[r²SCAN] Mn3NiMg2O8 (space group C2/m, #12): largest atomic moment = 4.01 μB, magnetisation = 0.24 T, lead of parallel spins over the best other order = -98 meV per magnetic atom